GaN:Mg,Ti (16.7 and 16.7 cat%, respectively), layered hexagonal structure with the layers fixed flat, clamped to the wurtzite phase's (0001) plane at -2% biaxial strain, one quasi-random Ga32Mg8Ti8N48 cell
functional: r²SCAN+rVV10
effective CN of Ga: 3.1
mean bond distance of Ga to its bonded neighbours: 1.828 Å
effective CN of Mg: 3.4
mean bond distance of Mg to its bonded neighbours: 1.945 Å
effective CN of Ti: 3.6
mean bond distance of Ti to its bonded neighbours: 1.874 Å

zb-GaN:Cr with Cr on 25% of cation sites, stress-free, one quasi-random Ga36Cr12N48 cell
functional: r²SCAN+rVV10
effective CN of Ga: 4.0
mean bond distance of Ga to its bonded neighbours: 1.945 Å
effective CN of Cr: 4.0
mean bond distance of Cr to its bonded neighbours: 1.949 Å
effective CN of N: 4.0
mean bond distance of N to its bonded neighbours: 1.946 Å

In-substituted GaN in the layered hexagonal phase, kept flat, with In at 16.7% cation-site occupancy, clamped to the wurtzite phase's (0001) plane at +2% biaxial strain, one quasi-random Ga40In8N48 cell
functional: r²SCAN+rVV10
effective CN of Ga: 3.2
mean bond distance of Ga to its bonded neighbours: 1.889 Å
effective CN of In: 3.9
mean bond distance of In to its bonded neighbours: 2.107 Å
effective CN of N: 3.1
mean bond distance of N to its bonded neighbours: 1.907 Å

layered hexagonal (held flat) GaN with Be on 25% of the cation sites and Zr on 25% of the cation sites, stress-free, one quasi-random Ga24Be12Zr12N48 cell
functional: r²SCAN+rVV10
effective CN of Ga: 3.6
mean bond distance of Ga to its bonded neighbours: 1.949 Å
effective CN of Be: 3.0
mean bond distance of Be to its bonded neighbours: 1.732 Å
effective CN of Zr: 4.3
mean bond distance of Zr to its bonded neighbours: 2.095 Å

sphalerite-structure GaN:(Be,Hf) with 16.7 at.% Be and 16.7 at.% Hf relative to all cations, stress-free, one quasi-random Ga32Be8Hf8N48 cell
functional: r²SCAN+rVV10
effective CN of Ga: 4.0
mean bond distance of Ga to its bonded neighbours: 1.949 Å
effective CN of Hf: 4.0
mean bond distance of Hf to its bonded neighbours: 2.034 Å
effective CN of Be: 3.8
mean bond distance of Be to its bonded neighbours: 1.818 Å

monoclinic P21/c Hf0.25Zr0.75O2 with 6.25% cation-site Ga doping and 1.56% of O sites vacant for charge compensation, stress-free, one quasi-random Zr23Hf7Ga2O63 cell
functional: r²SCAN+rVV10
effective CN of Ga: 5.1
mean bond distance of Ga to its bonded neighbours: 1.985 Å
effective CN of Zr: 6.5
mean bond distance of Zr to its bonded neighbours: 2.132 Å
effective CN of Hf: 6.7
mean bond distance of Hf to its bonded neighbours: 2.128 Å

polar o-Hf0.5Zr0.5O2 with 12.5% of the cations replaced by Ga and 3.12% of the O sites left vacant as compensation, clamped to the polar phase's (111) plane at +2% biaxial strain, in its own lowest orientation, one quasi-random Hf14Zr14Ga4O62 cell
functional: r²SCAN+rVV10
remark: the best-oriented polar phase is strongly distorted
effective CN of Ga: 5.0
mean bond distance of Ga to its bonded neighbours: 1.957 Å
effective CN of Hf: 6.2
mean bond distance of Hf to its bonded neighbours: 2.118 Å
effective CN of Zr: 6.3
mean bond distance of Zr to its bonded neighbours: 2.135 Å